## rhombohedral Li7TaO6 (R3, #146)
r2SCAN meta-GGA results
elastic shear modulus: 64.2 GPa
Young's modulus: 160 GPa
Poisson's coefficient ν: 0.24
theoretical density: 4.22 g/cm3
bulk modulus: 103 GPa
universal anisotropy index (5G_V/G_R + K_V/K_R − 6): 0.39

## trigonal BaBiIO6 (P312, #149)
r2SCAN meta-GGA results
elastic shear modulus: 22.1 GPa
Young's modulus: 60.1 GPa
Poisson's coefficient ν: 0.36
theoretical density: 6.01 g/cm3
bulk modulus: 62.2 GPa
universal anisotropy index (5G_V/G_R + K_V/K_R − 6): 1.5